Task: estimate the r2SCAN+SOC result for β-SnSe (space group Cmcm).
Answer: valence-band spin splitting Δ_v 0.00 meV, k-linear spin-splitting coefficient of the valence band 0.00 eV Å, conduction-band spin splitting Δ_c 0.00 meV and k-linear conduction-band spin-splitting coefficient 0.00 eV Å

Q: What does DFT (r2SCAN) give for DyNi₄B (space group P6/mmm)?
A: The interband contribution to ε_2 at 3 eV is 11 and the interband contribution to ε_2 at 5 eV is 7.0.

Task: estimate the DFT (r2SCAN) result for GaSn₄ (space group C2/m).
Answer: interband contribution to ε_2 at 0.5 eV 237, interband contribution to ε_2 at 0.75 eV 143, interband contribution to ε_2 at 1 eV 91, interband contribution to ε_2 at 1.25 eV 60, interband contribution to ε_2 at 1.5 eV 41 and interband contribution to ε_2 at 2 eV 21

Task: estimate the DFT (r2SCAN) result for Sc₃Pd₂Ga₃ (space group P6̄2m).
Answer: mean Bader basin volume V_Bader of Sc 11.1 Å^3, mean Bader basin volume V_Bader of Pd 22.8 Å^3 and mean Bader basin volume V_Bader of Ga 21.9 Å^3